First-principles data

formula & system & method & remark & result \\
\hline
the reaction CH3C(CH2)CH3* → CH3C(CH)CH3* + H* on W(110) & - & harmonic transition-state theory on r2SCAN+rVV10//rev-vdW-DF2 & the same calculation in rev-vdW-DF2 missed its lab check on barriers & log10 of the forward rate constant in s⁻¹ (200 °C) 9.6; log10 of the forward rate constant in s⁻¹ (300 °C) 10.3; log10 of the forward rate constant in s⁻¹ (400 °C) 10.8; log10 of the backward rate constant in s⁻¹ (300 °C, per site at unit coverages) 4.2; log10 of the reaction probability per collision from the gas (300 °C) 0.0 \\
reaction Ni(iPr-dad)2* → Ni(iPr-dad)* + iPr-dad* on Al/Ni-terminated NiAl(110) & iPr-dad: 1,4-diisopropyl-1,4-diazabutadiene & harmonic transition-state theory on r2SCAN+rVV10//rev-vdW-DF2 & the same calculation in rev-vdW-DF2 missed its lab check on barriers; DFT didn't follow the whole path & log10 of the forward rate constant in s⁻¹ (200 °C) 8.8; log10 of the forward rate constant in s⁻¹ (300 °C) 9.4; log10 of the forward rate constant in s⁻¹ (400 °C) 9.8; log10 of the backward rate constant in s⁻¹ (300 °C, per site at unit coverages) -6.6; log10 of the reaction probability per collision from the gas (300 °C) 0.0 \\
elementary step CH3COH* + * → CH3CO* + H* on Rh(111) & - & harmonic transition-state theory on optB88-vdW//rev-vdW-DF2 & the same calculation in rev-vdW-DF2 missed its lab check on barriers & log10 of the forward rate constant in s⁻¹ (200 °C) 9.7; log10 of the forward rate constant in s⁻¹ (300 °C) 10.3; log10 of the forward rate constant in s⁻¹ (400 °C) 10.7; log10 of the backward rate constant in s⁻¹ (300 °C, per site at unit coverages) 4.9 \\
elementary step COOH* + * → CO2* + H* on Ir(211) & - & harmonic transition-state theory on r2SCAN+rVV10//rev-vdW-DF2 & the same calculation in rev-vdW-DF2 missed its lab check on barriers & log10 of the forward rate constant in s⁻¹ (200 °C) 3.6; log10 of the forward rate constant in s⁻¹ (300 °C) 5.3; log10 of the forward rate constant in s⁻¹ (400 °C) 6.5; log10 of the backward rate constant in s⁻¹ (300 °C, per site at unit coverages) 3.3 \\
the reaction cyclo[CCHCHCHCH]* → cyclo[CCCHCHCH]* + H* on Al/Rh-terminated RhAl(110) & - & harmonic transition-state theory on optB88-vdW//rev-vdW-DF2 & the same calculation in rev-vdW-DF2 missed its lab check on barriers & log10 of the forward rate constant in s⁻¹ (200 °C) 7.5; log10 of the forward rate constant in s⁻¹ (300 °C) 8.5; log10 of the forward rate constant in s⁻¹ (400 °C) 9.3; log10 of the backward rate constant in s⁻¹ (300 °C, per site at unit coverages) 6.1 \\
PH2* → PH* + H* on Al/Ir-terminated IrAl(110) & - & harmonic transition-state theory on optB88-vdW//rev-vdW-DF2 & the same calculation in rev-vdW-DF2 missed its lab check on barriers; the saddle is mainly another motion than the bond's breaking & log10 of the forward rate constant in s⁻¹ (200 °C) 6.3; log10 of the forward rate constant in s⁻¹ (300 °C) 7.6; log10 of the forward rate constant in s⁻¹ (400 °C) 8.5; log10 of the backward rate constant in s⁻¹ (300 °C, per site at unit coverages) 5.6 \\
elementary step CHCHCHC* + * → CCHCHC* + H* on Mo(110) & - & harmonic transition-state theory on r2SCAN+rVV10//rev-vdW-DF2 & the same calculation in rev-vdW-DF2 missed its lab check on barriers & log10 of the forward rate constant in s⁻¹ (200 °C) 7.4; log10 of the forward rate constant in s⁻¹ (300 °C) 8.4; log10 of the forward rate constant in s⁻¹ (400 °C) 9.2; log10 of the backward rate constant in s⁻¹ (300 °C, per site at unit coverages) 4.2 \\
reaction Rh(Cp)* → Rh* + (Cp)* on Si-terminated MnP-type RhSi(011) (axes b < a < c) & - & harmonic transition-state theory on rev-vdW-DF2 & this method missed its lab check on barriers; DFT didn't follow the whole path & log10 of the forward rate constant in s⁻¹ (200 °C) -7.0; log10 of the forward rate constant in s⁻¹ (300 °C) -3.6; log10 of the forward rate constant in s⁻¹ (400 °C) -1.3; log10 of the backward rate constant in s⁻¹ (300 °C, per site at unit coverages) 7.2 \\
CH3CH(CH3)NCH* → CH3C(CH3)NCH* + H* on the Si-terminated CoSi2(111) surface & - & harmonic transition-state theory on optB88-vdW//rev-vdW-DF2 & the same calculation in rev-vdW-DF2 missed its lab check on barriers & log10 of the forward rate constant in s⁻¹ (200 °C) 2.7; log10 of the forward rate constant in s⁻¹ (300 °C) 4.4; log10 of the forward rate constant in s⁻¹ (400 °C) 5.7; log10 of the backward rate constant in s⁻¹ (300 °C, per site at unit coverages) 6.2 \\
C2H6_ad → 2 CH3_ad on Co/Si-terminated CoSi(100) & - & harmonic transition-state theory on RPBE//rev-vdW-DF2 & the reactant is unbound in this method, so this means little & log10 of the forward rate constant in s⁻¹ (200 °C) -13.0; log10 of the forward rate constant in s⁻¹ (300 °C) -8.6; log10 of the forward rate constant in s⁻¹ (400 °C) -5.5 \\
reaction MoHCp2* → MoH(Cp)* + (Cp)* on Si-terminated tetragonal MoSi2(112) & - & harmonic transition-state theory on rev-vdW-DF2 & this method missed its lab check on barriers & log10 of the forward rate constant in s⁻¹ (200 °C) 3.6; log10 of the forward rate constant in s⁻¹ (300 °C) 5.2; log10 of the forward rate constant in s⁻¹ (400 °C) 6.4 \\
elementary step SiH2I* + * → SiH2* + I* on Cu(111) & - & harmonic transition-state theory on rev-vdW-DF2 & this method missed its lab check on barriers & log10 of the forward rate constant in s⁻¹ (200 °C) 12.6; log10 of the forward rate constant in s⁻¹ (300 °C) 12.6; log10 of the forward rate constant in s⁻¹ (400 °C) 12.6; log10 of the backward rate constant in s⁻¹ (300 °C, per site at unit coverages) 11.5 \\
elementary step CH2C(C)C(C)CO* + * → CH2C(C)CC* + CO* on Ru(0001) & - & harmonic transition-state theory on r2SCAN+rVV10//rev-vdW-DF2 & the same calculation in rev-vdW-DF2 missed its lab check on barriers & log10 of the forward rate constant in s⁻¹ (200 °C) 6.3; log10 of the forward rate constant in s⁻¹ (300 °C) 7.5; log10 of the forward rate constant in s⁻¹ (400 °C) 8.4; log10 of the backward rate constant in s⁻¹ (300 °C, per site at unit coverages) 0.5 \\
CH3C(CH2)NC(CH3)NC(CH3)CH3* → CH3C(CH2)NC(CH3)NC(CH2)CH3* + H* step on the Ni-terminated δ-Ni2Si(100) slab (axes b < a < c) & - & harmonic transition-state theory on rev-vdW-DF2 & this method missed its lab check on barriers & log10 of the forward rate constant in s⁻¹ (200 °C) 9.8; log10 of the forward rate constant in s⁻¹ (300 °C) 10.4; log10 of the forward rate constant in s⁻¹ (400 °C) 10.8; log10 of the backward rate constant in s⁻¹ (300 °C, per site at unit coverages) 7.1; log10 of the reaction probability per collision from the gas (300 °C) 0.0 \\
the reaction Al(CH3)2* + TiBr4* → Al(CH3)2Br* + TiBr3* on Al-terminated Al3Ti(110) & - & harmonic transition-state theory on rev-vdW-DF2 & this method missed its lab check on barriers; the program warned about an electronic state; further bonds break past the saddle & log10 of the forward rate constant in s⁻¹ (200 °C, per site at unit coverages) 8.6; log10 of the forward rate constant in s⁻¹ (300 °C, per site at unit coverages) 9.2; log10 of the forward rate constant in s⁻¹ (400 °C, per site at unit coverages) 9.6 \\
reaction Ti(CH3CH(CH3)O)4(NH3)* → Ti(CH3CH(CH3)O)4* + NH3* on N/Ti-terminated TiN(100) & - & harmonic transition-state theory on RPBE//rev-vdW-DF2 & no saddle was found on the path & log10 of the forward rate constant in s⁻¹ (200 °C) 13.0; log10 of the forward rate constant in s⁻¹ (300 °C) 13.1; log10 of the forward rate constant in s⁻¹ (400 °C) 13.1; log10 of the backward rate constant in s⁻¹ (300 °C, per site at unit coverages) 6.5 \\
the reaction SiBr2* → SiBr* + Br* on Si-terminated TiSi(210) (axes b < c < a) & - & harmonic transition-state theory on rev-vdW-DF2 & this method missed its lab check on barriers & log10 of the forward rate constant in s⁻¹ (200 °C) 11.5; log10 of the forward rate constant in s⁻¹ (300 °C) 11.7; log10 of the forward rate constant in s⁻¹ (400 °C) 11.9; log10 of the backward rate constant in s⁻¹ (300 °C, per site at unit coverages) 12.0; log10 of the reaction probability per collision from the gas (300 °C) 0.0 \\
CH3CH(C)CH3* -> CH3C(C)CH3* + H* on γ-TiAl(110) with Al termination & - & harmonic transition-state theory on optB88-vdW//rev-vdW-DF2 & the same calculation in rev-vdW-DF2 missed its lab check on barriers & log10 of the forward rate constant in s⁻¹ (200 °C) 5.7; log10 of the forward rate constant in s⁻¹ (300 °C) 7.1; log10 of the forward rate constant in s⁻¹ (400 °C) 8.0; log10 of the backward rate constant in s⁻¹ (300 °C, per site at unit coverages) 5.4 \\
the reaction ScCp2Cl* + Al(CH3)2* → ScCp2* + Al(CH3)2Cl* on Al/Sc-terminated Al3Sc(111) & - & harmonic transition-state theory on rev-vdW-DF2 & this method missed its lab check on barriers; the saddle is only one stage's, and another may be higher; DFT didn't follow the whole path & log10 of the forward rate constant in s⁻¹ (200 °C, per site at unit coverages) 7.1; log10 of the forward rate constant in s⁻¹ (300 °C, per site at unit coverages) 8.0; log10 of the forward rate constant in s⁻¹ (400 °C, per site at unit coverages) 8.6; log10 of the backward rate constant in s⁻¹ (300 °C, per site at unit coverages) 9.1 \\
CH3NH* → CH2NH* + H* on the Si-terminated Mo5Si3(110) surface & - & harmonic transition-state theory on r2SCAN+rVV10//rev-vdW-DF2 & the same calculation in rev-vdW-DF2 missed its lab check on barriers & log10 of the forward rate constant in s⁻¹ (200 °C) -5.3; log10 of the forward rate constant in s⁻¹ (300 °C) -2.1; log10 of the forward rate constant in s⁻¹ (400 °C) 0.2; log10 of the backward rate constant in s⁻¹ (300 °C, per site at unit coverages) -2.5 \\
MoCl4* → MoCl3* + Cl* on the Si-terminated Mo3Si(110) surface & - & harmonic transition-state theory on RPBE//rev-vdW-DF2 & it probably has a faster way to split & log10 of the forward rate constant in s⁻¹ (200 °C) 10.9; log10 of the forward rate constant in s⁻¹ (300 °C) 11.3; log10 of the forward rate constant in s⁻¹ (400 °C) 11.5; log10 of the backward rate constant in s⁻¹ (300 °C, per site at unit coverages) 6.8; log10 of the reaction probability per collision from the gas (300 °C) 0.0 \\
the reaction Mo((CH3)3CNH)(NH)* → Mo(NH)* + (CH3)3CNH* on Mo/N-terminated β-Mo2N(001) & - & harmonic transition-state theory on rev-vdW-DF2 & this method missed its lab check on barriers; no saddle was found on the path & log10 of the forward rate constant in s⁻¹ (200 °C) 1.5; log10 of the forward rate constant in s⁻¹ (300 °C) 3.7; log10 of the forward rate constant in s⁻¹ (400 °C) 5.3 \\
the reaction C2H4* → CH2CH* + H* on Ni(111) & - & harmonic transition-state theory on optB88-vdW//rev-vdW-DF2 & the same calculation in rev-vdW-DF2 missed its lab check on barriers & log10 of the forward rate constant in s⁻¹ (200 °C) 7.2; log10 of the forward rate constant in s⁻¹ (300 °C) 8.3; log10 of the forward rate constant in s⁻¹ (400 °C) 9.0; log10 of the backward rate constant in s⁻¹ (300 °C, per site at unit coverages) 8.3; log10 of the reaction probability per collision from the gas (300 °C) -0.1 \\
Ta(CH3)2(NH3)Cl2* dissociation to Ta(CH3)2(NH2)Cl2* + H* over ε-TaN(10-11) with N termination & - & harmonic transition-state theory on r2SCAN+rVV10//rev-vdW-DF2 & the same calculation in rev-vdW-DF2 missed its lab check on barriers; further bonds break past the saddle & log10 of the forward rate constant in s⁻¹ (200 °C) 4.0; log10 of the forward rate constant in s⁻¹ (300 °C) 5.5; log10 of the forward rate constant in s⁻¹ (400 °C) 6.6; log10 of the backward rate constant in s⁻¹ (300 °C, per site at unit coverages) -4.4 \\